DFT results

Task: estimate the r2SCAN result for a (0 1 0) slab of intermetallic YbPdIn2 in No. 63 (Pd termination above 2 In).
Answer: tensile surface stress averaged over directions 1.1 N/m

Task: estimate the r2SCAN result for a (1 1 0) slab of lanthanum fluoride molybdate (LaMoO4F) in No. 12 (F termination above O).
Answer: tensile surface stress averaged over directions 0.1 N/m

Q: What does r2SCAN give for the (0001) surface of Ag6ZrF12 in R-3 (ending in 3 F over 3 F and 3 Ag)?
A: The tensile surface stress averaged over directions is 0.7 N/m.

Task: estimate the r2SCAN result for a (0 1 0) slab of Sr11Mg2Si10 (strontium magnesium silicide) in No. 12 (Sr11Mg2Si10 termination above Sr11Mg2Si10).
Answer: tensile surface stress averaged over directions 0.4 N/m